[HSE06 + one-dimensional multiphonon theory] m-hafnium dioxide, defect pair of interstitial H and a native O interstitial (H_i–O_i), μ_tot(q = +1) = 0 μB, μ_tot(q = 0) = 1 μB, q = 0 in a metastable atomic configuration (remark: a lower electronic state was found; one charge is never the lowest (negative U); from an extrapolated curve; other routes probably dominate; such values missed their lab check badly, and real capture can be far faster): electron-capture cross section of the +1 charge state at 300 K, direct multiphonon process = 9e-15 cm², electron-capture cross section of the +1 charge state at 150 K, direct multiphonon process = 1.4e-14 cm², electron-capture cross section of the +1 charge state at 450 K, direct multiphonon process = 7.2e-15 cm², electron capture coefficient C_n at 300 K by direct multiphonon capture, initial charge state +1 = 8.4e-08 cm³/s, E_a of the electron capture cross section around 300 K, defect initially in charge state +1 = -0.01 eV
[r²SCAN] S diffusion along the coincidence interface of Rh(111) with N-terminated WC-type TaN(0001), matched at 16:13 surface cells, rotated by 13.9°, TaN strained by 1.5% and 1.5% (remark: this method missed its lab check; an idealized interface): Arrhenius activation energy for diffusion along [-101], including any point-defect formation term = 1.55 eV, Arrhenius activation energy for diffusion along [1-21], including any point-defect formation term = 1.55 eV, minimum activation energy over directions, referenced to bulk diffusion = -0.62 eV, ΔQ + E_seg for the direction of lowest activation energy, with ΔQ = Q_gb − Q_bulk = -1.92 eV
[GGA-PBEsol] Ru(0001) (clean), band of the C-H stretch of CH3 bonded to three Ru (one mode per cell) at the reacting site after the step AlMe2(OiPr) → AlMe(OiPr)* + Me*, computational cell 1.0 nm² in area (remark: the product may have lower forms): mean bond distance of the stretching bonds = 1.133 Å
[RPBE//rev-vdW-DF2] cyclo[CCHCH2CHCHCHCHCH]* + O* → cyclo[CCCH2CHCHCHCHCH]* + OH* on Rh(100) (remark: not checked against measurements): surface reaction energy ΔE, each adsorbate in its own cell = -0.21 eV
[r²SCAN on HSE06 geometries] alpha-quartz silicon dioxide, interstitial K (K_i), charge 0, spin 1/2, about C1 symmetry, nucleus: O with 2 Si at 1.61 to 1.74 Å and 1 K at 2.40 Å, 1.74 Å from the atom with the most spin (remark: this charge is never the stable one; in a test radical the isotropic part was over 25% off the all-electron value): isotropic hyperfine interaction with the oxygen-17 nucleus = -35.6 MHz, uniaxial hyperfine constant b of the oxygen-17 nucleus (A∥ = a + 2b) = -2.52 MHz
[r²SCAN+rVV10] GaN(0001), 3/4 OH- and 1/4 H2O-terminated at the surface Ga atoms, reaction O-H* + WF6 → O-WF5* + HF (first ligand exchange), slab model with a 1.05 nm² lateral cell (remark: other bonds change too; the polar slab has an unscreened field): d(W-O) of the new bond, product = 1.79 Å
[HSE] corundum (aluminium oxide), defect pair of Al-site C and an Al vacancy (C_Al–V_Al), charge +3, spin 5/2, about C1 symmetry, nucleus: C with 3 O at 1.28 to 1.29 Å, part of the defect, 6.87 Å from the atom with the most spin: carbon-13 contact hyperfine coupling = 0.01 MHz, anisotropic ¹³C HFC A_aniso (A∥ = A_iso + 2A_aniso) = 0.20 MHz, Voronoi spin population of the atom = 0.000 electrons
[HSE06 ΔSCF on r²SCAN geometries] amorphous mixed oxide of indium, gallium and zinc in the atomic proportions 3:1:1, O atom (neighbours In at 2.04 Å (which has 4 O), In at 2.05 Å (6 O), In at 2.10 Å (5 O)), quenched structure 6, no defects (remark: not checked against measurements; a learned potential made the glass): O 1s chemical shift in binding energy, referenced to the average of all O sites in the defect-free film = 0.28 eV